Simulation summary

Q: What does r2SCAN meta-GGA give for cubic CuIn₄ (Pm3̄m) (remark: doubtful)?
A: The DOS near E_F (about ±0.2 eV) is 0.372 states/eV per atom.

Task: estimate the HSE06 hybrid DFT result for monoclinic Ti₂Bi₅O₁₂ (C2/m).
Answer: V/N 13.9 Å³/atom

Q: What does DFT (PBEsol) give for GaAl3N3As (R3m)?
A: The V/N is 13.0 Å³/atom.

Q: What does rev-vdW-DF2 give for 2H-TaS2 (P63/mmc) (+3% uniaxial strain along [1-100])?
A: The softest optical mode frequency at q = 0 (negative if unstable) is 23.80 1/cm.